Computed values

monoclinic LuSbI6 (C2), sheet, 2 monolayers by LDA -> ionization potential (IP) 6.38 eV
rhombohedral SnGe4S3Te2 (11-20) surface (R3m), slab thickness = 8.1 Å by PBEsol -> ionization potential (IP) 4.82 eV
orthorhombic Lu2Te3 (lutetium sesquitelluride) (Fddd), (001) surface plane, slab thickness = 12.6 Å by HSE06 -> ionization potential (IP) 5.47 eV
monoclinic YAl3O6 (100) surface (C2/c), slab thickness = 9.6 Å by HSE12s -> ionization potential (IP) 6.15 eV